Computed values

(101)-oriented SnPd$_2$ surface [Pnma], Pd-terminated, with Sn and 2 Pd beneath / DFT (r2SCAN) / surface energy 1.2 J/m²
(0001)-oriented Bi$_2$AsTe surface [R$\bar{3}$m], terminated by a half-occupied layer of Te, with Bi beneath / r2SCAN+rVV10 / surface energy 0.5 J/m²